Crystal; Space group; Case; Method; Remark; Seebeck coefficient at 300 K (doping 1e+18 per cm³) [μV/K]; Seebeck coefficient at 300 K (doping 1e+19 per cm³) [μV/K]; Seebeck coefficient at 300 K (doping 1e+20 per cm³) [μV/K]; Seebeck coefficient at 300 K (doping 1e+21 per cm³) [μV/K]
BiSiSe3; R-3; electrons; r2SCAN+SOC; The undoped crystal's own electrons and holes change the coefficient by 10 μV/K or more up to 10¹⁸ per cm³ at 600 K and up to 10¹⁹ at 900 K, and the second set's often at heavier doping and lower temperature too. Those values hang on the gap, and on giving electrons and holes the same relaxation time. r2SCAN usually makes a gap too narrow. HSE06 gives these bands a gap of 0.72 eV; -317; -146; -60; -45
C26H32N4O8Zn; #2; electrons; r2SCAN+SOC; -; -681; -483; -284; -91